DFT results

rhombohedral GaAlN2 (space group R-3m, rhombohedral), P = 6 GPa / GW (G0W0@PBE) / calculated smallest direct gap 4.438 eV
orthorhombic SrTiSn2Si2 (space group Amm2, orthorhombic) / PBE / density of states within about 0.2 eV of the Fermi level 0.731 states/eV per atom
ScAlNb2O8 (space group Cm) / r2SCAN / energy of formation -3.24 eV per atom
trigonal Pd3P2S8 (space group P-3m1, trigonal), +3% strain applied along the [1-100] axis / PBE+D3(BJ) / hole mass (harmonic mean over directions) 1.259 m_e / energy relative to the unstrained cell 1.072 meV/atom / uniaxial stress, positive in tension 0.557 GPa